Calculated properties

Crystal  System  Functional  Remark  Result
clean Cu(111) surface  inhibitor layer of octylphosphonic acid (bound by OctPO3H2 → PC8H18O3* + ½ H2), slab cell with a surface area of 1.48 nm²  RPBE//r2SCAN+rVV10  r2SCAN+rVV10 missed its lab check on layers' densities and losses  reaction energy per added molecule (from 0 to 0.7 per nm²) 0.80 eV; reaction energy per added molecule (from 0.7 to 1.3 per nm²) 0.66 eV; reaction energy per added molecule (from 1.3 to 2 per nm²) 0.93 eV; reaction energy per added molecule (from 2 to 2.7 per nm²) -0.08 eV; reaction energy per added molecule (from 2.7 to 3.4 per nm²) 0.53 eV; reaction energy per added molecule (from 3.4 to 4 per nm²) 1.24 eV
clean alpha-Al₂O₃ (0001)  ordered monolayer of the carboxylic acid C19H38O2 (R-COOH → RCOO* + H*, R = octadecyl, H* on a surface anion)  rev-vdW-DF2  not checked against measurements; a small difference, which magnifies errors; at one density or more, a surface atom has sunk, which raises the work function, and another form may be as low  reaction energy per added molecule (on going from 2.56 to 3.41 per nm², negative if favourable) -4.7 eV
α-quartz SiO₂(0001) surface with a geminal silanol density of 9.7 nm⁻²  ordered monolayer of the aminosilane C22H49NSi (O-H* + R-SiMe2(NMe2) → O-SiMe2R* + HNMe2, R = octadecyl)  r2SCAN+rVV10 on rev-vdW-DF2 geometries  not checked against measurements; a small difference, which magnifies errors  reaction energy per added molecule (on going from 1.95 to 2.44 per nm², negative if favourable) -1.4 eV; reaction energy per added molecule (on going from 2.44 to 3.25 per nm², negative if favourable) -0.4 eV
amorphous HfO₂ with 6.7 OH/nm²  inhibitor layer of diethyl sulfide (bound by Et2S → Et2S*), slab cell with a surface area of 1.19 nm²  HSE06-D3(BJ)//r2SCAN+rVV10  r2SCAN+rVV10 missed its lab check on layers' densities and losses; one patch of a glass that a learned potential made; this layer may not form  reaction energy per added molecule (from 0 to 0.8 per nm²) -1.36 eV; reaction energy per added molecule (from 0.8 to 1.7 per nm²) -0.78 eV; reaction energy per added molecule (from 1.7 to 2.5 per nm²) -0.86 eV
bare Mo(110) surface  ordered monolayer of the thiol C18H38S (R-SH → RS* + ½ H2, R = octadecyl)  optB88-vdW on rev-vdW-DF2 geometries  not checked against measurements; a small difference, which magnifies errors  reaction energy per added molecule (on going from 3.58 to 4.09 per nm², negative if favourable) -4.0 eV; reaction energy per added molecule (on going from 4.09 to 4.77 per nm², negative if favourable) -4.4 eV
clean W(110) surface  inhibitor layer of hexafluoroacetylacetone (enol) (bound by Hhfac → C5HO2F6* + ½ H2), slab cell with a surface area of 1.48 nm²  optB88-vdW//r2SCAN+rVV10  r2SCAN+rVV10 missed its lab check on layers' densities and losses  reaction energy per added molecule (from 0 to 0.7 per nm²) -3.68 eV; reaction energy per added molecule (from 0.7 to 1.3 per nm²) -3.97 eV; reaction energy per added molecule (from 1.3 to 2 per nm²) -3.84 eV; reaction energy per added molecule (from 2 to 2.7 per nm²) -1.89 eV
pristine TiN(100)  inhibitor layer of trimethoxy(phenyl)silane (bound by SiPh(OMe)3 → SiC8H11O2* + CH3O*), slab cell with a surface area of 1.78 nm²  optB88-vdW//r2SCAN+rVV10  r2SCAN+rVV10 missed its lab check on layers' densities and losses; the full layer's count is a toss-up  reaction energy per added molecule (from 0.6 to 1.1 per nm²) -2.13 eV; reaction energy per added molecule (from 1.1 to 1.7 per nm²) -1.75 eV
clean Ru(0001) surface  inhibitor layer of dichlorodimethylsilane (bound by SiMe2Cl2 → SiC2H5Cl2* + ½ H2), slab cell with a surface area of 1.57 nm²  optB88-vdW//r2SCAN+rVV10  r2SCAN+rVV10 missed its lab check on layers' densities and losses; a molecule has in effect broken  reaction energy per added molecule (from 0.6 to 1.3 per nm²) -1.18 eV; reaction energy per added molecule (from 1.3 to 1.9 per nm²) -0.40 eV